Calculated properties

1. NbSe$_2$ (Pa-3, No. 205): rVV10 transverse speed of sound in a polycrystal 2.185 km/s, elastic Debye temperature 259.1 K; vs measured: NbSe2 (P63/mmc): Debye temperature 210 K
2. HfIr$_6$Sn (Amm2, No. 38): PET-MAD-S 1.6 (machine-learned potential) transverse speed of sound in a polycrystal 2.722 km/s, elastic Debye temperature 362.2 K
3. Sc6CuTeSe (P-62m): PET-OMat-S (machine-learned potential) transverse speed of sound in a polycrystal 2.799 km/s, elastic Debye temperature 336.3 K
4. NaCl-type HgO: rev-vdW-DF2 transverse speed of sound in a polycrystal 1.022 km/s, elastic Debye temperature 141.7 K
5. MnGeF$_6$ (P-1, No. 2): DFT (r2SCAN) transverse speed of sound in a polycrystal 2.568 km/s, elastic Debye temperature 358.0 K
6. HfTi$_2$Cr$_2$N$_5$ (R3m, No. 160), R3m configuration, 30% heteroatomic pairs: MACE-MPA-0 (machine-learned potential) (remark: not the ground state) transverse speed of sound in a polycrystal 3.860 km/s, elastic Debye temperature 603.0 K
7. TiMnPd$_6$ (P4/mmm, No. 123), under 10 GPa: DFT (PBEsol) transverse speed of sound in a polycrystal 2.924 km/s, elastic Debye temperature 407.2 K
8. SrY$_2$Se$_4$ (P2/m, No. 10): DFT (r2SCAN) transverse speed of sound in a polycrystal 2.492 km/s, elastic Debye temperature 263.3 K
9. MnRh$_5$Au$_2$ (I4/mmm, No. 139): DFT (PBEsol) (remark: not the ground state) transverse speed of sound in a polycrystal 2.694 km/s, elastic Debye temperature 370.7 K
10. Np$_2$Rh$_2$Al (P4/mbm, No. 127): DFT (PBEsol) transverse speed of sound in a polycrystal 1.549 km/s, elastic Debye temperature 196.2 K
11. Sc$_4$CSeS$_2$ (P-1, No. 2): PET-OMAD-S (machine-learned potential) transverse speed of sound in a polycrystal 4.164 km/s, elastic Debye temperature 538.7 K
12. ordered AlAs$_{0.875}$Sb$_{0.125}$ (R3, No. 146): DFT (PBEsol) transverse speed of sound in a polycrystal 3.122 km/s, elastic Debye temperature 370.7 K